First-principles data

Zn2SnO4 (P4122) with 6.25% of the Zn sites occupied by In (1.5×10²¹ cm⁻³), periodic array of neutral dopants, site beside 6 O, at the undoped r2SCAN lattice, a competing form, moved to the site beside 4 O, site symmetry 2 by r²SCAN (remark: not checked against measurements) → energy relative to the preferred form with site symmetry 2 0.04 eV, mean nearest-neighbor distance of In 2.065 Å, shortest nearest-neighbor distance of In 2.051 Å, longest nearest-neighbor distance of In 2.079 Å, displacement of In from the lattice site 0.00 Å